Calculations on As$_2$S$_2$O (C2) with PBEsol+D3(BJ) (remark: doubtful: it includes the strain energy of another functional's geometry) yield an alloy formation enthalpy from the C2 parent compounds As$_2$O$_3$ and As$_2$S$_3$ of 85.01 meV atom⁻¹.